{"formula": "unsupported (100) nanosheet comprising 6 cationic layers of m-ZrO2 (P21/c)", "case": "double-sided HF adsorption, 2 per side per 28 Å² cell", "xc": "r2SCAN+rVV10", "remark": "not checked against measurements", "cation layer 1 effective coordination number (layers numbered from the surface, mean of top and bottom)": 6.5, "cation layer 2 effective coordination number (layers numbered from the surface, mean of top and bottom)": 6.8, "cation layer 3 effective coordination number (layers numbered from the surface, mean of top and bottom)": 6.7}